DFT results

According to LAK on r²SCAN geometries, a Ga atom (bonded to 4 O; 3.95 Å from the defect) at an O vacancy holding one H (charge +1; as H on metal; the missing O was bonded to 3 Ga; nearest metals Ga at 1.8 Å, Ga at 1.8 Å, Ga at 2.0 Å, Zn at 2.9 Å and Ga at 3.0 Å) in amorphous gallium-zinc oxide (5:1 Ga:Zn) (remark: such values missed their lab check; a learned potential made the glass) has a ⁷¹Ga NMR quadrupolar coupling parameter C_Q of 15.6 MHz.